| formula | space group | case | measured | functional | remark | result |
|---|---|---|---|---|---|---|
| SnNiPdTi | F-43m | - | - | r2SCAN | - | heat of formation -0.48 eV atom⁻¹ |
| SnLi₂MgSe₄ | I-4 | - | - | PBEsol | - | bulk modulus K 32 GPa |
| Pd₂Nb | C2/m | - | - | HSE06 | - | calculated band gap Eg 0.00 eV |
| Sc₆P₃TeSe₂ | C2/m | - | - | r2SCAN | - | cell volume per atom 20.4 Å3/atom |
| CaBa₄Se₅ | R-3m | +2.25% shear strain between [0001] and [1-100] | - | PET-MAD-S 1.6 (machine-learned potential) | - | energy relative to the unstrained structure 1.786 meV per atom; τ 0.740 GPa |
| Te | P3₁21 | +1% uniaxial strain along [0001] | unstrained Te (P3121): band gap = 0.33 eV (0 K) | HSE06 | - | calculated minimum direct band gap 0.970 eV |
| PbOsNbLi | F-43m | - | - | HSE03 | - | calculated minimum direct band gap 1.685 eV; directionally averaged hole effective mass (harmonic mean) 0.450 mₑ |
| RuNbK₂O₆ | Fm-3m | - | - | HSE06 | doubtful: a missing or small moment may come from starting with too little spin, or none | calculated band gap Eg 0.00 eV |
| Li₂N₃Br | P4/mbm | - | - | PET-OMat-S (machine-learned potential) | - | minimum optical phonon frequency ω_min at the Γ point (imaginary modes negative) -134.8 cm^-1 |
| TiZr₂HfN₄ | P-6m2 | - | - | r2SCAN+SOC | - | calculated band gap Eg 0.00 eV |
| Al2B6N5P3 | P3m1 | - | - | PET-OMat-S (machine-learned potential) | - | shear modulus (VRH average) 132.8 GPa; Young's modulus (Voigt–Reuss–Hill average) 326.2 GPa; C11 360.0 GPa; C12 134.8 GPa; C13 61.17 GPa; C33 583.5 GPa |
| MoSr₂H₂ | Fmmm | - | - | HSE06 | - | magnetization M 0.92 μ_B/atom |